DFT results

aqueous [Zr(HPO4)2(OH)(H2O)2]⁻, pentagonal bipyramidal, singlet, ligand bound by 4 phosphoryl O, protonated at phosphoryl O ×2; ligand, in any protonation state: phosphate
functional: ωB97M-V/SMD//B3LYP-D4 with no outer waters
lowest zirconium–phosphoryl O Wiberg bond order: 0.49
highest Wiberg bond order from Zr to the ligand's phosphoryl O: 0.52
Wiberg index for the zirconium–hydroxide bond: 0.94
lowest Zr–OH2 Wiberg bond index: 0.28
maximum Zr–OH₂ Wiberg bond index: 0.34